| Compound | Symmetry | Case | Functional | Result |
|---|---|---|---|---|
| K₃Ba₇₀(BO₃)₂₄P₂₃ | P-3m1, no. 164 | spin-restricted | r2SCAN | density 4.53 g/cm3; E_coh 5.46 eV/atom |
| Mo₆Os₇Pt₂N₃ | Cm, no. 8 | - | r2SCAN | density 16.53 g/cm3; decomposition energy (negative if stable) 61 meV/atom; E_coh 6.69 eV/atom; N(E_F) 0.45 per eV per atom |